Computed values

At the r2SCAN level, Pt replacing Ir (next to 3 Co and 9 Ir) in Ir3Co in C2/m, no. 12 (on 1 of 27 sublattice sites) shows an electronic density of states near the Fermi level (within about 0.4 eV) of 0.956 states/eV per atom, a spin polarization near the Fermi level of -17.33 %, a total spin moment per cell of 16.82 μ_B and a largest atomic spin magnetic moment of 1.911 μ_B.
According to rev-vdW-DF2, Ta3Nb2W5 in P2/m, no. 10 has an electronic density of states near the Fermi level (within about 0.4 eV) of 0.767 states/eV per atom.
According to HSE06, Cr substituting for V in AlB2-type VB2 in P6/mmm (1 in 8) has an electronic density of states near the Fermi level (within about 0.4 eV) of 0.269 states/eV per atom.
According to WC, neutral antisite Al on the Ga sublattice in PtGaAl4 in Fddd, no. 70 (24-atom host supercell) has an electronic density of states near the Fermi level (within about 0.4 eV) of 0.256 states/eV per atom.
According to r²SCAN+rVV10, Li replacing Cu in LaYPdCu in F-43m, no. 216 (on 1 of 8 sublattice sites) has an electronic density of states near the Fermi level (within about 0.4 eV) of 0.692 states/eV per atom.
According to vdW-DF3-opt2, a neutral Ti vacancy in Ti3Pd4 in R-3 (28-atom cell) has an electronic density of states near the Fermi level (within about 0.4 eV) of 1.091 states/eV per atom.
According to r2SCAN, MgRh2Al in Fm-3m, no. 225 has an electronic density of states near the Fermi level (within about 0.4 eV) of 0.281 states/eV per atom.
At the PBEsol level, a neutral vacancy on the Ti sublattice in TiTaCo2Al4 in P4mm, no. 99 (32-atom host supercell) shows an electronic density of states near the Fermi level (within about 0.4 eV) of 0.740 states/eV per atom.
At the r2SCAN level, a neutral vacancy on the Sn sublattice in Au2Cu2Sn in P4/mbm, no. 127 (30-atom host supercell) shows an electronic density of states near the Fermi level (within about 0.4 eV) of 0.282 states/eV per atom.
According to PBEsol, Mg3Y3Hg3TlIn2 in Imm2, no. 44 has an electronic density of states near the Fermi level (within about 0.4 eV) of 0.327 states/eV per atom and a mixing energy relative to MgYHgTl and MgYHgIn in the F-43m structure of -0.199 meV per atom.
According to LDA, Nb2SSeTe2 in P3m1, no. 156 (remark: doubtful: the cell's symmetry or starting geometry may have kept it from a lower structure) has an electronic density of states near the Fermi level (within about 0.4 eV) of 0.721 states/eV per atom.
At the HSE06 level, Pb replacing Sb in YZrSb in I4/mmm, no. 139 (on 1 of 10 sublattice sites) shows an electronic density of states near the Fermi level (within about 0.4 eV) of 0.815 states/eV per atom.
At the HSE06 level, Pt replacing Si in α-FeSi2 (on 1 of 16 sublattice sites) shows an electronic density of states near the Fermi level (within about 0.4 eV) of 0.170 states/eV per atom.
According to r²SCAN+SOC, Ta substituting for Nb (site 1 of 2) in Hf4Nb2TiC7 in Imm2 (1 in 4) has an electronic density of states near the Fermi level (within about 0.4 eV) of 0.230 states/eV per atom.
At the v2-sregTM level, a neutral Ta self-interstitial in TaZrS4 in P2/m, no. 10 (24-atom host supercell) shows an electronic density of states near the Fermi level (within about 0.4 eV) of 0.494 states/eV per atom.
According to LDA (VWN), V3S4 in C2/m, no. 12 has an electronic density of states near the Fermi level (within about 0.4 eV) of 0.641 states/eV per atom, a spin polarization near the Fermi level of 13.91 % and a largest atomic spin magnetic moment of 1.428 μ_B.
According to PBEsol, neutral antisite Y on the Mg sublattice (site 2 of 2) in Mg6YTi in P4/mmm, no. 123 (32-atom host supercell) has an electronic density of states near the Fermi level (within about 0.4 eV) of 0.853 states/eV per atom, a spin polarization near the Fermi level of 2.78 %, a total spin moment per cell of 6.631 μ_B and a largest atomic spin magnetic moment of 1.167 μ_B.
At the BEEF-vdW level, a neutral Co self-interstitial in Sc3RuCoGa4 in P3, no. 143 (27-atom host supercell) shows an electronic density of states near the Fermi level (within about 0.4 eV) of 0.561 states/eV per atom.
According to HSEsol, a neutral vacancy on the Ru sublattice in Ba3RuN3 in P6_3/m, no. 176 (28-atom host supercell) has an electronic density of states near the Fermi level (within about 0.4 eV) of 0.527 states/eV per atom.
According to r2SCAN, Ta3W2N5 in P-6m2, no. 187 has an electronic density of states near the Fermi level (within about 0.4 eV) of 0.358 states/eV per atom.
According to r2SCAN, a neutral vacancy on the La sublattice in LaRh2GaGe in I4mm, no. 107 (25-atom host supercell) has an electronic density of states near the Fermi level (within about 0.4 eV) of 0.446 states/eV per atom.
At the PBEsol level, Pt replacing Au in Pd5Au2Cu in I4/mmm, no. 139 (doped with 25% platinum) (remark: doubtful: the k-mesh, or the interpolation on it, may be too coarse) shows an electronic density of states near the Fermi level (within about 0.4 eV) of 1.090 states/eV per atom.
At the r²SCAN+SOC level, W substituting for Mo in TaNbMoCr in F-43m (1 in 8) shows an electronic density of states near the Fermi level (within about 0.4 eV) of 0.924 states/eV per atom.
At the r2SCAN level, a neutral vacancy on the Sr sublattice (3-fold site) in Sr8PtBi5 in I-4, no. 82 (28-atom host supercell) shows an electronic density of states near the Fermi level (within about 0.4 eV) of 0.247 states/eV per atom.
According to r2SCAN, a neutral vacancy on the La sublattice (next to 3 Sb and 3 Te) in La8SnSb3Te4 in R-3m, no. 166 (32-atom host supercell) has an electronic density of states near the Fermi level (within about 0.4 eV) of 0.288 states/eV per atom.
According to BEEF-vdW, Mo6CoPt in P4/mmm, no. 123 has an electronic density of states near the Fermi level (within about 0.4 eV) of 1.047 states/eV per atom.
At the optB88-vdW level, a neutral vacancy on the Ru sublattice (4-fold site) in Nb3Ru5B2 in P4/mbm, no. 127 (40-atom host supercell) shows an electronic density of states near the Fermi level (within about 0.4 eV) of 0.351 states/eV per atom.
According to r²SCAN+rVV10, Ni replacing Pt (6-fold site) in CaCu5-type SrPt5 (on 1 of 30 sublattice sites) has an electronic density of states near the Fermi level (within about 0.4 eV) of 0.666 states/eV per atom.
According to vdW-DF2, a neutral Sc vacancy (3-fold site) in Sc3C in R-3m (36-atom cell) has an electronic density of states near the Fermi level (within about 0.4 eV) of 1.165 states/eV per atom.
According to optB86b-vdW, BaSc2Pt2 in I4/mmm, no. 139 has an electronic density of states near the Fermi level (within about 0.4 eV) of 0.836 states/eV per atom.
At the PBEsol level, a neutral C interstitial in SrAg3Ga2 in P-1 (24-atom cell) shows an electronic density of states near the Fermi level (within about 0.4 eV) of 0.420 states/eV per atom.
At the r²SCAN+D3(BJ)-ATM+SOC level, Ce on a lattice site in bcc W (on 1 of 32 sublattice sites) shows an electronic density of states near the Fermi level (within about 0.4 eV) of 0.432 states/eV per atom.